{"compound": "a-InGaZnO (In:Ga:Zn = 1:3:2)", "system": "Zn atom (bonded to 4 O at 1.86 to 2.08 Å), defect-free, melt-quenched sample 6", "method": "HSE06 on r²SCAN geometries", "remark": "such values missed their lab check; a learned potential made the glass", "⁶⁷Zn quadrupole coupling C_Q (eQV_zz/h) [MHz]": -23.1}
{"compound": "cuprite copper(I) oxide", "system": "Na replacing Cu paired with Na replacing Cu, charge state 0", "method": "r2SCAN", "Bader effective charge of an individual Cu atom at a distance of 7.1 Å from the defect center [e]": 0.56}
{"compound": "a Si dangling bond (backed by three O) with As in place of the Si near the interface of SiO2 on Si0.75Ge0.25(001) strained to Si", "system": "3.6 Å into the amorphous SiO2 from interface 2", "method": "HISS", "remark": "one site in one model; shallow levels aren't counted", "lowest-energy charge state over the entire Si0.75Ge0.25 bandgap [e]": 0.00}
{"compound": "p(2×2) buckled-dimer reconstruction of clean Ge(100)", "system": "band of the symmetric Si-C stretch of CH3 bonded to Si (one mode per cell) at the reacting site after the step SiMe3(NMe2) → SiMe3* + NMe2*, 1.3 nm² supercell", "method": "PBEsol", "remark": "not checked against measurements; the product may have lower forms", "integrated IR absorption intensity per cell, polarised along the surface normal [km/mol]": 4.2}
{"compound": "reaction Sc(Me-amd)Cp2* → Sc(Me-amd)(Cp)* + (Cp)* on Al/Sc-terminated Al3Sc(111)", "system": "Me-amd: N,N'-dimethylacetamidinate", "method": "RPBE//rev-vdW-DF2", "remark": "no saddle, as the path falls straight to the products", "highest energy on the proposed pathway, relative to the vapour-phase reactant [eV]": 1.28}
{"compound": "zinc blende AlN with Mg on 25% of the cation sites and W on 8.33% of the cation sites", "system": "stress-free, one quasi-random Al32Mg12W4N48 cell", "method": "LDA", "remark": "not checked against measurements", "total energy difference with respect to the wurtzite phase [meV per formula unit]": 0.1}
{"compound": "dinickel silicide (Ni2Si)", "space_group": "Pnma", "system": "Pt diffusion via vacancies, replacing nickel, paired with a nickel vacancy, b the shortest and c the longest axis", "method": "RPBE on r²SCAN geometries", "remark": "not checked against measurements", "solute–vacancy binding energy (positive = attractive) [eV]": 0.21}
{"compound": "gas-phase protolysis Si(CH3)3(N(CH3)2) + CH3C(O)OH → Si(CH3)3(OC(CH3)(O)) + HN(CH3)2", "method": "r²SCAN-D4//ωB97X-D3(BJ)", "ΔH of reaction at 298 K [kJ/mol]": -51.2}
{"compound": "monoclinic HfO2", "space_group": "P21/c", "system": "C on O's site next to Sn on Hf's site, on the O site with 3 Hf neighbours at a mean 2.08 Å, net spin 0 μB at charge +2 and 1 μB at charge +1, in a metastable form at charge +1", "method": "r2SCAN", "remark": "it has rearranged away from the named sites; one charge is never the lowest (negative U); from an extrapolated curve; such barriers missed their lab check, and real ones can be far lower", "classical electron capture barrier at charge +2 from the configuration coordinate diagram [eV]": 0.01, "activation barrier for capture of an electron at charge +2, Marcus model [eV]": 0.02}
{"compound": "interstitial Ag in organosilicate glass (SiCOH), CH3/Si = 1/3", "system": "charge q = -1, EF − E_VBM = Eg/2, mean of the per-cell minimum-energy sites", "method": "r²SCAN+rVV10 on r²SCAN geometries", "remark": "not checked against measurements; the glass is a bond-switching model", "solution energy referenced to bulk Ag [eV]": 4.33, "solution energy relative to an isolated Ag atom [eV]": 1.16}
{"compound": "α-cristobalite SiO2(101) slab bearing 4.9 single silanols (≡Si-OH) per square nanometer of surface", "system": "band of the bend of CH bonded to two C and Ir (mixed with the twist of CH2 bonded to two C; the 3rd highest in wavenumber of 8 such; one mode per cell) at the reacting site after the step O-H* + Ir(EtCp)(cod) → O-Ir(cod)* + EtCpH (cod = 1,5-cyclooctadiene), 1.6 nm² supercell", "method": "PBEsol", "remark": "not checked against measurements; another conformer than in r2SCAN+rVV10; the product may have lower forms; rough, from few k-points", "absolute IR intensity A per cell (E ∥ surface, both directions summed) [km/mol]": 3.7}
{"compound": "one Si atom on free-standing monolayer h-BN with a six-atom pore (one ring) whose 6 edge atoms are each terminated by one H", "method": "rev-vdW-DF2 on r²SCAN+rVV10 geometries", "remark": "barely checked against measurements; a lower state that displaces an atom of the sheet isn't counted", "adsorption energy at the most favorable site (isolated-atom reference, positive if exothermic) [eV]": 1.20, "energy of the deepest site relative to adsorption on the pristine sheet [eV]": -0.43}